indium gallium nitride InGaN2 in No. 8, oxygen on the nitrogen site (site 8 of 8), 1 out of 16 / GGA-PBEsol / substitution energy -1.72 eV
titanium nickel silicide TiNiSi in No. 189, gallium on the silicon site (next to 3 Ni and 6 Ti), 1 out of 9 / HSE / substitution energy 1.21 eV
yttrium scandium nitride YSc2N3 in No. 164, aluminum on the scandium site, 1 out of 8 / vdW-DF (remark: doubtful: it includes the strain energy of another functional's geometry) / substitution energy 2.65 eV
lacroixite (AlFNaO4P), arsenic on the phosphorus site, 1 out of 4 / GGA-PBEsol / substitution energy 3.90 eV
paratellurite (O2Te), phosphorus on the tellurium site, 1 out of 8 / r2SCAN+rVV10 (remark: doubtful: it includes the strain energy of another functional's geometry) / substitution energy -1.99 eV
β-WB in Cmcm, C substituting for B, 1 in 14 / r2SCAN+SOC (remark: doubtful: it includes the strain energy of another functional's geometry) / substitution energy 2.95 eV
gallium aluminum nitride Ga3AlN4 in No. 25, oxygen on the nitrogen site (next to 1 Al and 3 Ga), 1 out of 16 / HSE (remark: doubtful: it includes the strain energy of another functional's geometry) / substitution energy -0.30 eV
beta-P2W, bismuth on the tungsten site, 1 out of 12 / DFT-LDA (remark: doubtful: it includes the strain energy of another functional's geometry) / substitution energy 5.60 eV
TiSnTe4 in I-4, Se substituting for Te, 1 in 32 / DFT-LDA (remark: doubtful: it includes the strain energy of another functional's geometry) / substitution energy -0.46 eV
hafnium zirconium titanium nitride Hf3Zr2TiN6 in No. 164, sulfur on the nitrogen site (site 2 of 3), 1 out of 24 / r²SCAN (remark: doubtful) / substitution energy 2.65 eV
calcium thallium oxide CaTl2O4 in No. 63, cadmium on the calcium site, 1 out of 6 / r²SCAN / substitution energy 4.34 eV
C8MoSi3Ta4 in No. 156, boron on the carbon site (site 4 of 8), 1 out of 24 / GGA-PBEsol / substitution energy 0.29 eV
wolframite-type MgMoO4, zinc on the molybdenum site, 1 out of 4 / HSE (remark: doubtful: the cell isn't fully relaxed) / substitution energy 10.07 eV
Cd5Hg3Se4Te4 in Pm, Ag substituting for Hg (site 1 of 3), 1 in 6 / GGA-PBEsol / substitution energy 0.65 eV
yttrium palladium gold boride YPd3AuB in No. 191, hafnium on the yttrium site (18-fold site), 1 out of 6 / r2SCAN+SOC (remark: doubtful: it includes the strain energy of another functional's geometry) / substitution energy 1.79 eV
BaZrAs2O8 in P-3, Bi substituting for As, 1 in 6 / r2SCAN+D3(BJ) / substitution energy 3.84 eV
Ag3AsS4 in No. 121, bismuth on the sulfur site, 1 out of 32 / HSE / substitution energy 1.65 eV
AgCuNiSn intermetallic in No. 40, palladium on the copper site, 1 out of 8 / r²SCAN / substitution energy -0.83 eV
AgISe3 in No. 53, sulfur on the selenium site (3-fold site), 1 out of 24 / DFT-LDA (remark: doubtful: it includes the strain energy of another functional's geometry) / substitution energy -0.11 eV
PdSe2 in Pa-3, Lu substituting for Pd, 1 in 8 / r²SCAN / substitution energy -2.81 eV
tetragonal scheelite BiO4V, manganese on the vanadium site, 1 out of 4 / HSE (remark: doubtful: it includes the strain energy of another functional's geometry) / substitution energy 5.22 eV
C2Ca2CoN2 in No. 15, nickel on the cobalt site, 1 out of 4 / PET-OMat-S (machine-learned potential) / substitution energy 0.53 eV
Y5As3 in P63/mcm, Sc substituting for Y (15-fold site), 1 in 20 / r²SCAN / substitution energy 0.34 eV
stannite-type Cu2GeTe4Zn, tin on the germanium site, 1 out of 4 / PBEsol+D3(BJ) (remark: doubtful: it includes the strain energy of another functional's geometry) / substitution energy -0.23 eV
chalcopyrite CuGaS2 in I-42d, Be substituting for Cu, 1 in 8 / PET-OMat-S (machine-learned potential) / substitution energy -0.21 eV
YZnSn intermetallic in No. 194, indium on the tin site, 1 out of 12 / PET-OMAD-S (machine-learned potential) / substitution energy 0.55 eV
tantalum tungsten molybdenum sulfide Ta2WMoS8 in No. 44, arsenic on the sulfur site (site 4 of 4), 1 out of 16 / vdW-DF2 / substitution energy 1.87 eV
BaAu4In6 intermetallic in No. 187, lead on the indium site (11-fold site), 1 out of 18 / r²SCAN / substitution energy 0.45 eV
TiAu3Zn2 intermetallic in No. 123, copper on the zinc site, 1 out of 8 / r²SCAN / substitution energy 0.33 eV
Pb5Se2Te3 in No. 12, sodium on the lead site (next to 6 Se), 1 out of 15 / GGA-PBEsol / substitution energy -0.49 eV
tantalum selenide TaSe2 in No. 8, iodine on the selenium site (site 1 of 2), 1 out of 24 / N12 (remark: doubtful: it includes the strain energy of another functional's geometry) / substitution energy 0.38 eV
As3GaIn4P2 in No. 1, nitrogen on the phosphorus site (next to 1 Ga and 3 In), 1 out of 6 / PET-OMAD-S+D3(BJ) (machine-learned potential) / substitution energy 0.68 eV